## baddeleyite-type hafnium oxide, Cu<sub>i</sub>–Y<sub>Hf</sub> pair, charge -1, spin 1/2, about C1 symmetry, nucleus: Hf with 7 O at 2.04 to 2.26 Å, 4.28 Å from the atom with the most spin
r²SCAN on HSE06 geometries results
remark: hardly checked against measurements for such a metal; this charge is never the stable one; the orbital term is left out, and may be large; the isotropic part lacks core polarization
isotropic component of the ¹⁷⁷Hf hyperfine tensor: 39.7 MHz
dipolar ¹⁷⁷Hf hyperfine coupling constant T (A∥ = a<sub>iso</sub> + 2T): 1.14 MHz